First-principles data

[HSE06-D3(BJ)//r2SCAN+rVV10 with a ωB97M-V cluster correction] amorphous SiO2 with a surface OH density of 4.1 nm⁻², reaction (O)2AlCl* + H2O → (O)2Al(OH)* + HCl (co-reactant's ligand exchange; following O-H* + AlCl3 → O-AlCl2* + HCl and then O-H* + O-AlCl2* → (O)2AlCl* + HCl; the grafted Al is bonded to two O and one OH of the surface), cell area 1.45 nm² (remark: r2SCAN+rVV10 missed its lab check on barriers; a lower path may exist; no saddle was found; one patch of a glass that a learned potential made): activation energy from the adsorbed state = 1.83 eV, effective barrier with desorption included (largest climb from any state to a later one along the reaction path) = 1.83 eV